First-principles data

At the r²SCAN on HSE06 geometries level, the W$_{\mathrm{Si}}$ defect in 3C-silicon carbide (3C polytype, charge 0, spin 1, about Td symmetry, nucleus: Si with 4 C at 1.89 Å, 4.36 Å from the atom with the most spin, mean of 6 alike) (remark: the isotropic part lacks core polarization) shows an A$_{iso}$(²⁹Si) of -1.37 MHz and an anisotropic ²⁹Si hyperfine constant b (A∥ = a + 2b) of -0.17 MHz. At the DD-PBE0 on HSE06 geometries level, a nearest-neighbor Se$_{\mathrm{Si}}$–Cl$_{\mathrm{i}}$ pair in silicon (charge 0, spin 1/2, about Cs symmetry, nucleus: Si with 3 Si at 2.34 to 2.35 Å and 1 Se at 2.41 Å, 4.15 Å from the atom with the most spin) (remark: probably depends on the cell's size; sensitive to the k-mesh; the isotropic part lacks core polarization) shows an A$_{iso}$(²⁹Si) of -4.94 MHz and an anisotropic ²⁹Si hyperfine constant b (A∥ = a + 2b) of -5.32 MHz.